Zr<sub>2</sub>VSe<sub>6</sub> [#148], 2D slab, 2 layers / rVV10 / cleavage energy 0.44 J/m2
EuPdP(11-20) surface [#194], 6.2 Å film / r2SCAN / work function 3.73 eV
Ti2NiAs [P21/m] / HSE06 (remark: doubtful: it includes the strain energy of another functional's geometry) / formation energy -0.77 eV/atom
Ba<sub>3</sub>IrC<sub>3</sub>N<sub>3</sub>(0001) surface [#176], 5.7 Å film / HSE06 / calculated smallest direct gap 0.986 eV
Sc<sub>2</sub>VC<sub>2</sub>(110) surface [#15], 9.1 Å film / PBEsol / work function 2.55 eV
CuAl<sub>7</sub> [#123], neutral copper on the aluminum site (site 4 of 4), 32-atom cell / r2SCAN / mean outward shift of the defect site's first shell of neighbours -0.044 Å / largest shift of a host atom 0.092 Å
Mn<sub>2</sub>Au<sub>3</sub>Al [#99] / PBEsol / bulk modulus 127 GPa
Hf<sub>2</sub>Ga<sub>2</sub>Al(100) surface [#43], 11.6 Å film / PBEsol / surface energy 1.86 J/m2
Ni<sub>4</sub>ZnO<sub>8</sub> [#166], neutral zinc on the nickel site (site 2 of 2), 26-atom cell / r2SCAN (remark: not the ground state) / mean outward shift of the defect site's first shell of neighbours 0.128 Å / largest shift of a host atom 0.173 Å
TiNi<sub>6</sub>Zn [#123], neutral vacant titanium site, 32-atom cell, from the pure elements / r2SCAN+rVV10 (remark: doubtful: it includes the strain energy of another functional's geometry) / formation energy 4.04 eV
HfPdCuGa [#216] / r2SCAN / calculated band gap 0.00 eV
YTaAl [#129] / OFR2 (remark: doubtful: it includes the strain energy of another functional's geometry) / formation energy -0.23 eV/atom